Computed values

Within RPBE ΔSCF on r2SCAN+rVV10 geometries, a surface Si atom (bonded to 4 Ni and Si, and to In of the adsorbate; level with the adsorbate-free surface's top heavy atom) beside intact adsorbed InCl3 on NiSi(010) (clean surface, Pnma indexing, b = shortest axis) (adsorption density 0.89 nm⁻²) (remark: its lab check passed, but had no case like this; the thin slab distorts; the surface is metastable, as it has a lower form; partly dissociated, with a bond stretched by over 18%; at best metastable, as a reacted form is lower) is found to have a Si 2p3/2 core-level binding energy (CLBE, Fermi-level reference, aligned to one measured peak) of 99.44 eV and a XPS chemical shift of Si 2p3/2 from the substrate component of -0.23 eV.
Within HSE06 ΔSCF on r2SCAN+rVV10 geometries, a Si atom (in Br3Si; bonded to 3 Br, and to O of the surface) of reacted SiBr4 (split into Br3Si (on Hf and O) and Br (on Hf)) on bare m-HfO₂(1̄11) surface (adsorption density 0.76 nm⁻²) (remark: its lab check passed, but had no case like this; other products may be lower) is found to have a Si 2p3/2 binding energy (referenced to the vacuum level of the adsorbate-free surface, calibrated to one measured line) of 108.81 eV.
A Si atom (in ClH2Si; bonded to 2 H and Cl, and to O of the surface) of the adsorbed product of the step O-H* + SiH2Cl2 → O-SiH2Cl* + HCl on hydroxylated wurtzite ZnO(10-10), with 3.0 terminal OH, 3.0 bridging OH and 3.0 H2O per nm² (coverage 0.75 per nm²) was studied in r2SCAN ΔSCF on r2SCAN+rVV10 geometries (remark: its lab check passed, but had no case like this; the product may have lower forms), where its Si 2p3/2 binding energy (referenced to the vacuum level of the adsorbate-free surface, calibrated to one measured line) equals 106.53 eV.
Within PBEsol ΔSCF on r2SCAN+rVV10 geometries, a surface Si atom (bonded to 3 Si, and to C of the adsorbate; 2.0 Å below the adsorbate-free surface's top heavy atom) beside reacted AlMe2Cl (split into CH3AlBrCl (with Br from the slab, with no bond to the surface) and CH3 (on Si)) on Si(100)-(2×1):Br with Br–Si–Si–Br dimers (adsorption density 0.85 nm⁻²) (remark: its lab check passed, but had no case like this; other products may be lower) is found to have a Si 2p3/2 binding energy (referenced to the vacuum level of the adsorbate-free surface, calibrated to one measured line) of 104.81 eV and a XPS chemical shift of Si 2p3/2 from the substrate component of 0.06 eV.
Within RPBE ΔSCF on r2SCAN+rVV10 geometries, a surface Si atom (bonded to 2 Si and 4 Ti, and to Si of the adsorbate; 0.1 Å below the adsorbate-free surface's top heavy atom; one of 2 alike) beside reacted SiCl2 (split into Si (on Si and Ti) and 2 × Cl (on Ti)) on bare C54-phase TiSi₂(001) (adsorption density 0.64 nm⁻²) (remark: its lab check passed, but had no case like this; the thin slab distorts; the surface is metastable, as it has a lower form; other products may be lower) is found to have a Si 2p3/2 core-level binding energy (CLBE, Fermi-level reference, aligned to one measured peak) of 99.14 eV and a XPS chemical shift of Si 2p3/2 from the substrate component of 0.06 eV.
A surface Si atom (bonded to Si and 2 Ge, and to Si of the adsorbate; 0.1 Å below the adsorbate-free surface's top heavy atom) beside the adsorbed product of the step Si-H* + Si2Cl6 → Si-Si(SiCl3)Cl2* + HCl (SiCl3 = trichlorosilyl) on H/Si₀.₅Ge₀.₅(100)-(2×1) with two H per dimer, one on each atom (adsorption density 0.82 nm⁻²) was studied in r2SCAN ΔSCF on r2SCAN+rVV10 geometries (remark: its lab check passed, but had no case like this; one random arrangement of the alloy; the product may have lower forms), where its Si 2p3/2 binding energy (referenced to the vacuum level of the adsorbate-free surface, calibrated to one measured line) equals 104.08 eV, its XPS chemical shift of Si 2p3/2 from the substrate component equals 0.13 eV, its initial-state contribution to the substrate-referenced silicon 2p3/2 binding-energy shift equals 0.06 eV and its Si 2p3/2 final-state shift vs. the substrate line equals 0.07 eV.
Within r2SCAN ΔSCF on r2SCAN+rVV10 geometries, a Si atom (in a molecule with no bond to the surface; bonded to C and 3 Cl) of intact adsorbed Si(nPr)Cl3 on bare Cu(111) (coverage 1.14 per nm²) (remark: its lab check passed, but had no case like this; at best metastable, as a reacted form is lower; a charge-transfer final state, so the main line may lie higher) is found to have a Si 2p3/2 core-level binding energy (CLBE, Fermi-level reference, aligned to one measured peak) of 102.96 eV.
Within r2SCAN ΔSCF on r2SCAN+rVV10 geometries, a Si atom (in Cl5Si2; bonded to 3 Cl and Si) of the adsorbed product of the step N-H* + Si2Cl6 → N-Si(SiCl3)Cl2* + HCl (SiCl3 = trichlorosilyl) on α-cristobalite SiO₂(101) slab carrying 4.9 NH₂ per nm² of surface (adsorption density 0.61 nm⁻²) (remark: its lab check passed, but had no case like this; one of several forms of this termination; the surface is metastable, as it has a lower form; the product may have lower forms) is found to have a Si 2p3/2 binding energy (referenced to the vacuum level of the adsorbate-free surface, calibrated to one measured line) of 107.53 eV, a XPS chemical shift of Si 2p3/2 from the substrate component of 0.51 eV, an initial-state contribution to the substrate-referenced silicon 2p3/2 binding-energy shift of 1.40 eV and a Si 2p3/2 final-state shift vs. the substrate line of -0.89 eV.
A Si atom (in Cl2Si; bonded to 2 Cl, and to 2 N of the surface) of reacted SiCl4 (split into Cl2Si (on N) and 2 × Cl (on Si)) on pristine β-Si₃N₄(101̄0) (adsorption density 0.76 nm⁻²) was studied in r2SCAN ΔSCF on r2SCAN+rVV10 geometries (remark: its lab check passed, but had no case like this; other products may be lower), where its Si 2p3/2 binding energy (referenced to the vacuum level of the adsorbate-free surface, calibrated to one measured line) equals 108.52 eV, its XPS chemical shift of Si 2p3/2 from the substrate component equals 1.13 eV, its initial-state contribution to the substrate-referenced silicon 2p3/2 binding-energy shift equals 1.08 eV and its Si 2p3/2 final-state shift vs. the substrate line equals 0.05 eV.
Within r2SCAN ΔSCF on r2SCAN+rVV10 geometries, a Si atom (in C3H10NSi; bonded to N and 3 C) of the adsorbed product of the step SiMe3(NHSiMe3) → SiMe3* + NHSiMe3* on bare TiN(100) surface (adsorption density 0.86 nm⁻²) (remark: its lab check passed, but had no case like this; the program warned about the relaxation's electronic state; the product may have lower forms; the hole is probably overscreened in this small cell) is found to have a Si 2p3/2 core-level binding energy (CLBE, Fermi-level reference, aligned to one measured peak) of 101.32 eV.
A Si atom (in SiH2; bonded to 2 H, and to 2 O of the surface) of reacted SiH2Cl2 (split into SiH2 (on O) and 2 × Cl (on La)) on hydroxylated hexagonal La2O3(0001), with 10.0 OH per nm² (coverage 0.83 per nm²) was studied in r2SCAN ΔSCF on r2SCAN+rVV10 geometries (remark: its lab check passed, but had no case like this; one of several forms of this termination; the surface is metastable, as it has a lower form; other products may be lower; a little less sure, as it converged slowly), where its Si 2p3/2 binding energy (referenced to the vacuum level of the adsorbate-free surface, calibrated to one measured line) equals 106.26 eV.
A Si atom (bonded to 2 H and N, and to 2 O of the surface) of intact adsorbed SiH3(NiPr2) on hydroxylated monoclinic ZrO₂ (1̄11) facet with 4.5 μ-OH groups per nm² (adsorption density 0.75 nm⁻²) was studied in PBEsol ΔSCF on r2SCAN+rVV10 geometries (remark: its lab check passed, but had no case like this; a bond of the surface opens), where its Si 2p3/2 binding energy (referenced to the vacuum level of the adsorbate-free surface, calibrated to one measured line) equals 105.37 eV.
A Si atom (bonded to 4 F, and to O of the surface) of intact adsorbed SiF4 on bare, unpassivated (101) surface of the anatase polymorph of TiO₂ (adsorption density 0.86 nm⁻²) was studied in HSE06 ΔSCF on r2SCAN+rVV10 geometries (remark: its lab check passed, but had no case like this; at best metastable, as a reacted form is lower), where its Si 2p3/2 binding energy (referenced to the vacuum level of the adsorbate-free surface, calibrated to one measured line) equals 109.34 eV.
A Si atom (in C5H13O2Si; bonded to 2 O and C, and to W of the surface) of reacted Si(nPr)(OMe)3 (split into C5H13O2Si (on W) and CH3O (on W)) on bare W(110) surface (adsorption density 0.67 nm⁻²) was studied in PBEsol ΔSCF on r2SCAN+rVV10 geometries (remark: its lab check passed, but had no case like this; other products may be lower), where its Si 2p3/2 core-level binding energy (CLBE, Fermi-level reference, aligned to one measured peak) equals 100.84 eV.
A Si atom (in Cl3Si; bonded to 3 Cl, and to Ge of the surface) of the adsorbed product of the step SiCl3* → SiCl2* + Cl* (earlier: Si2Cl6 dissociates at its bond to SiCl3; SiCl3 = trichlorosilyl) on clean Ge(100)-p(2×2) surface with asymmetric dimers (adsorption density 0.78 nm⁻²) was studied in r2SCAN ΔSCF on r2SCAN+rVV10 geometries (remark: its lab check passed, but had no case like this; the product may have lower forms), where its Si 2p3/2 binding energy (referenced to the vacuum level of the adsorbate-free surface, calibrated to one measured line) equals 107.04 eV.
A Si atom (in C8H21N2Si; bonded to H and 2 N, and to 4 Mo of the surface) of reacted SiH2(NHtBu)2 (split into C8H21N2Si (on Mo) and H (on Mo)) on bare Mo(110) surface (adsorption density 0.65 nm⁻²) was studied in PBEsol ΔSCF on r2SCAN+rVV10 geometries (remark: its lab check passed, but had no case like this; other products may be lower), where its Si 2p3/2 core-level binding energy (CLBE, Fermi-level reference, aligned to one measured peak) equals 100.24 eV.